Formula & Symmetry & Case & experimental value & Method & Remark & Formation energy from the elements [eV/atom] \\
\hline
Ni3SeO6 & R3 & - & - & r²SCAN & not the ground state; doubtful: it includes the strain energy of another functional's geometry & -0.9 \\
orthorhombic AgCu3Au2Sn2 & Amm2 & - & - & MACE-MPA-0 (machine-learned potential) & - & 0.0 \\
tetragonal Sr2NiTeO6 & P4/mcc & - & - & r²SCAN & not the ground state; doubtful: it includes the strain energy of another functional's geometry & -2.0 \\
rhombohedral RuCoSi4 & R-3m & - & - & LDA & doubtful: it includes the strain energy of another functional's geometry & -0.4 \\
hexagonal SnGe & P6_3/mmc & - & - & WC & - & 0.1 \\
orthorhombic WSnTe4 & Pmn2_1 & - & - & LDA & doubtful: it includes the strain energy of another functional's geometry & 0.0 \\
rhombohedral IrRhCo2 & R-3m & - & - & RPBE & doubtful: it includes the strain energy of another functional's geometry & 0.1 \\
GeSiN2O & P1 & P1 order with 52% unlike pairs & - & PBE & - & -1.0 \\
trigonal W5HfCN5 & P3m1 & - & - & PBE & doubtful: it includes the strain energy of another functional's geometry & 0.0 \\
β-BiPd & - & - & - & SCAN & doubtful: it includes the strain energy of another functional's geometry & -0.2 \\
B2AlN3 & Cm & - & - & MACE-MPA-0 (machine-learned potential) & - & -1.0 \\
orthorhombic Co4GaGe3 & Pmc2_1 & - & - & MS2 & doubtful: it includes the strain energy of another functional's geometry & -0.2 \\
orthorhombic HfZr3Si4 & Pmmm & - & - & PBEsol & - & -0.6 \\
orthorhombic TiSi2O6 & C222 & - & - & PBE & doubtful: it includes the strain energy of another functional's geometry & -2.8 \\
SnZn2O3 & P3m1 & - & - & MACE-MPA-0 (machine-learned potential) & - & -1.4 \\
orthorhombic YSnGe & Cmcm & - & - & MACE-MPA-0 (machine-learned potential) & - & -0.6 \\
orthorhombic LaScO3 & Pnma & - & - & PBE & - & -3.5 \\
CuAu-type CuInTe2 & - & - & CuInTe2 (I-42d): formation enthalpy = -107.1 kJ/mol & PBE & doubtful: it includes the strain energy of another functional's geometry & -0.2 \\
monoclinic NaHSn2O5 & Cm & - & - & BLYP & doubtful: it includes the strain energy of another functional's geometry & -1.4 \\
Nb3WO8 & Cmmm & - & - & PBEsol & - & -2.5 \\
hexagonal TaNbC2 & P-6m2 & P-6m2 order with 33% unlike pairs & - & r²SCAN & doubtful: it includes the strain energy of another functional's geometry & -0.6 \\
GaNbSe4 & P2/m & - & - & MACE-MPA-0 (machine-learned potential) & doubtful: it includes the strain energy of another functional's geometry & -0.5 \\
post-perovskite Ga2O3 & - & - & Ga2O3 (C2/m): formation enthalpy = -1089 kJ/mol (298.15 K) & r²SCAN & doubtful: it includes the strain energy of another functional's geometry & -1.8 \\
orthorhombic Ge5Sn7 & Pmm2 & - & - & r²SCAN & doubtful: it includes the strain energy of another functional's geometry & 0.1 \\
TaVO5 & Pm & - & - & PW91 & doubtful: it includes the strain energy of another functional's geometry & -2.7 \\
CrFeGe & P-62m & - & - & PBE+rVV10L & doubtful: it includes the strain energy of another functional's geometry & 0.0 \\
trigonal TiSTe & P-3m1 & - & - & PBE+D3(BJ) & - & -1.0 \\
orthorhombic TiTaCo2Al8 & Imm2 & - & - & PBEsol & - & -0.2 \\
tetragonal Sr2HfTiO6 & I4/m & - & - & PBE & - & -3.4 \\
monoclinic InGaAl2S6 & Pm & - & - & PBEsol & - & -0.8 \\
orthorhombic SrZn2Si2 & Imm2 & - & - & PBE & - & -0.2 \\
InSbSeTe2 & - & free-standing 2D crystal & - & r²SCAN & - & -0.3 \\